DFT results

r2SCAN on r2SCAN+rVV10 geometries run on slab model of the monoclinic ZrO2 (-111) surface (P21/c, free-standing, 6 cation layers), with 2 H2O taken up on each face, doped with 2 N for O and 1 O vacancy per 44 Å² cell, dopants in the outermost cation layer (remark: the same calculation in r2SCAN+rVV10 missed its lab check) finished: segregation energy from the film's middle (negative if favorable) = -2.027 eV per N
r2SCAN on r2SCAN+rVV10 geometries run on free-standing (101) slab of tetragonal (P42/nmc) HfO2 with 6 cation layers, indexed on a 3.6 × 3.6 × 5.2 Å cell, with 2 H2O taken up on each face, doped with 2 N for O and 1 O vacancy per 45 Å² cell, dopants in the second cation layer at the face with the lower vacuum level before doping (remark: the same calculation in r2SCAN+rVV10 missed its lab check; includes the doped film's leaving its phase) finished: segregation energy from the film's middle (negative if favorable) = 0.042 eV per N